Calculated properties

Calculations on AgGaGeSe4 [I-4] with GGA-PBEsol yield an E_f of -0.35 eV per atom. Calculations on Mg4RhNi [P4/mmm] with GGA-PBEsol yield an E_f of -0.22 eV per atom. With LAK, we obtain for CdZnSeTe [P3m1] (remark: doubtful: it includes the strain energy of another functional's geometry) an E_f of -0.67 eV per atom. Calculations on Ta2Nb7 [C2/m] with HSE yield an E_f of 0.00 eV per atom. With TM, we obtain for RbBC [P63/mmc] (remark: doubtful: it includes the strain energy of another functional's geometry) an E_f of 0.39 eV per atom. With DFT-LDA, we obtain for TiNiGa [P-62m] (remark: doubtful: it includes the strain energy of another functional's geometry) an E_f of -0.61 eV per atom. Calculations on KICl2 [P63/mmc] with DFT-LDA yield an E_f of -1.32 eV per atom. Calculations on Al6PAs4Sb [P3m1] with HSE yield an E_f of -0.55 eV per atom. Calculations on ordered Sn0.625Si0.375 [Amm2] with r²SCAN yield an E_f of 0.15 eV per atom. With HSE, we obtain for Ga2Al2PSb3 [Cm] an E_f of -0.31 eV per atom. Calculations on CaZn4 [I4/mmm] with GGA-PBEsol yield an E_f of -0.21 eV per atom. Calculations on CaAl2SnO6 [R3] with GGA-PBEsol yield an E_f of -2.66 eV per atom. With SCAN, we obtain for HfRuNiAl [F-43m] an E_f of -0.77 eV per atom. With PET-MAD-S 1.6 (machine-learned potential), we obtain for PbHg4Se2Te3 [I-4m2] an E_f of -0.22 eV per atom. With r²SCAN, we obtain for Mg2VO3 [C2/m] an E_f of -2.72 eV per atom. Calculations on TaBSe [R-3m] with DFT-LDA yield an E_f of -0.85 eV per atom. Calculations on HfTa2C3 [P-3m1] with DFT-LDA yield an E_f of -0.58 eV per atom. With GGA-PBEsol, we obtain for orthorhombic RuB2 an E_f of -0.32 eV per atom. Calculations on Pt6GaSb [Fm-3m] with HSE yield an E_f of -0.46 eV per atom. With HSE, we obtain for RuCoPbO6 [P312] (remark: doubtful) an E_f of -0.95 eV per atom. Calculations on Cu2GaBSe4 [I-4] with HSE yield an E_f of -0.43 eV per atom. Calculations on SnSi4Ge2C [Pm] with DFT-LDA (remark: doubtful: it includes the strain energy of another functional's geometry) yield an E_f of 0.29 eV per atom. Calculations on Sr2Ir2ZnCd3 [Pm] with r²SCAN yield an E_f of -0.21 eV per atom. With GGA-PBEsol, we obtain for Hg5S2SeTe2 [C2/m] an E_f of -0.08 eV per atom. Calculations on Hf4CB3 [P4/mmm] with GGA-PBEsol yield an E_f of -0.57 eV per atom. With mBEEF, we obtain for BaCaPd2O6 [Amm2] an E_f of -1.65 eV per atom. Calculations on Au2InGaS4 [I-4] with optB88-vdW (remark: doubtful: it includes the strain energy of another functional's geometry) yield an E_f of -0.41 eV per atom. With optB88-vdW, we obtain for Hf2InN [R3m] an E_f of -1.19 eV per atom. Calculations on Fe2NiPd [Cmmm] with PET-OMat-S (machine-learned potential) yield an E_f of -0.02 eV per atom. Calculations on Y2LiSb4 [P-4m2] with optPBE-vdW yield an E_f of -0.72 eV per atom. Calculations on Ta3NbV2C6 [P3m1] with HSE yield an E_f of -0.64 eV per atom. With GGA-PBEsol, we obtain for Mo6B2Ge [P312] an E_f of 0.22 eV per atom.